First-principles data

reaction H2* → 2 H* on Ru(0001) precovered with 0.6 cymene per nm², 1.59 nm² cell, cymene: p-cymene | optB88-vdW//rev-vdW-DF2 (remark: the same calculation in rev-vdW-DF2 missed its lab check on clean surfaces' barriers; any barrier to entering the layer is left out) | ETS − E(gas-phase reactant) -0.38 eV
the reaction NH3* → NH2* + H* on Mo(110) precovered with 6.2 I per nm², 1.12 nm² cell | RPBE//rev-vdW-DF2 (remark: any barrier to entering the layer is left out) | ETS − E(gas-phase reactant) 0.92 eV